PbSnCd$_2$Sb$_4$ (space group I$\bar{4}$) was studied in r²SCAN, where its D(E) averaged from about 0.4 eV below to about 0.4 eV above E$_F$ equals 0.105 states/eV per atom, its highest Γ-point phonon frequency of the simulation cell equals 174.1 1/cm and its formation energy referenced to the I$\bar{4}$2d phases of CdSnSb$_2$ and CdPbSb$_2$ equals 0.017 meV/atom.

Within vdW-DF-cx, Zn$_{10}$PdNi (space group C2/m) is found to have a D(E) averaged from about 0.4 eV below to about 0.4 eV above E$_F$ of 0.268 states/eV per atom.

Rh$_{10}$ScZr (space group C2/m) was studied in r²SCAN, where its D(E) averaged from about 0.4 eV below to about 0.4 eV above E$_F$ equals 1.075 states/eV per atom, its highest Γ-point phonon frequency of the simulation cell equals 248.3 1/cm and its formation energy referenced to the Cmmm phases of ZrRh$_5$ and ScRh$_5$ equals 1.087 meV/atom.

Within HSE06, Ti$_3$ZrHf$_2$N$_6$ (space group C2/m) (at 12 GPa) is found to have a D(E) averaged from about 0.4 eV below to about 0.4 eV above E$_F$ of 0.301 states/eV per atom.

SnAlSe$_2$ (space group I4/mcm) was studied in GGA-PBEsol, where its D(E) averaged from about 0.4 eV below to about 0.4 eV above E$_F$ equals 0.291 states/eV per atom, its modulus of rigidity (Hill average) equals 14.24 GPa, its Young's modulus E in the Hill approximation equals 38.07 GPa, its elastic stiffness coefficient c$_{11}$ equals 65.36 GPa, its elastic stiffness coefficient c$_{12}$ equals 36.20 GPa and its elastic stiffness coefficient c$_{13}$ equals 11.75 GPa.

Within GGA-PBEsol, Al$_4$W$_2$Nb$_5$Ti (space group I4mm) (+1.2% [110]/[001] shear strain) is found to have a D(E) averaged from about 0.4 eV below to about 0.4 eV above E$_F$ of 0.752 states/eV per atom, an energy relative to the unstrained structure of 0.519 meV/atom and a shear stress τ of 0.853 GPa.

Within WC, Al$_5$GaN$_5$P (space group P3m1) (under biaxial strain of +3% in the (0001) plane) is found to have a D(E) averaged from about 0.4 eV below to about 0.4 eV above E$_F$ of 0.047 states/eV per atom.

Within GGA-PBEsol, Ni$_4$LaGe (space group Cmmm) is found to have a D(E) averaged from about 0.4 eV below to about 0.4 eV above E$_F$ of 0.649 states/eV per atom and a highest Γ-point phonon frequency of the simulation cell of 291.1 1/cm.

Au$_4$VNb$_3$ (space group I4/mmm) was studied in LDA, where its D(E) averaged from about 0.4 eV below to about 0.4 eV above E$_F$ equals 1.013 states/eV per atom, its spin polarisation near the Fermi level equals 1.18 % and its largest atomic spin magnetic moment equals 0.224 μ_B.

Within optB88-vdW, CuCoLaLi (space group C2) is found to have a D(E) averaged from about 0.4 eV below to about 0.4 eV above E$_F$ of 0.582 states/eV per atom.

V6Mn4CoPd (space group I4/mmm) was studied in r²SCAN (remark: doubtful), where its D(E) averaged from about 0.4 eV below to about 0.4 eV above E$_F$ equals 0.754 states/eV per atom, its spin polarisation near the Fermi level equals 17.66 % and its largest atomic spin magnetic moment equals 2.843 μ_B.

Within LDA (VWN), BaSrIn2O6 (space group Fm-3m) is found to have a D(E) averaged from about 0.4 eV below to about 0.4 eV above E$_F$ of 0.835 states/eV per atom.

Within HSEsol, Nb$_3$TaSe$_8$ (space group R$\bar{3}$m) is found to have a D(E) averaged from about 0.4 eV below to about 0.4 eV above E$_F$ of 0.446 states/eV per atom.

Within r²SCAN, Ti$_5$ZrO$_3$ (space group P31m) is found to have a D(E) averaged from about 0.4 eV below to about 0.4 eV above E$_F$ of 0.365 states/eV per atom, a highest Γ-point phonon frequency of the simulation cell of 503.1 1/cm and a formation energy referenced to the P$\bar{3}$m1 phases of Ti$_2$O and Zr$_2$O of 43.82 meV/atom.

V$_3$Ta$_3$Se$_4$ (space group Amm2) was studied in HISS, where its D(E) averaged from about 0.4 eV below to about 0.4 eV above E$_F$ equals 0.539 states/eV per atom.

Experiment gives PdFe (CuAuI type, P4/mmm) an ordered moment of 2.85 μB (for Fe). PdFe (space group Fddd) was studied in GGA-PBEsol, where its D(E) averaged from about 0.4 eV below to about 0.4 eV above E$_F$ equals 0.984 states/eV per atom, its spin polarisation near the Fermi level equals -69.58 %, its highest Γ-point phonon frequency of the simulation cell equals 234.9 1/cm and its largest atomic spin magnetic moment equals 2.942 μ_B.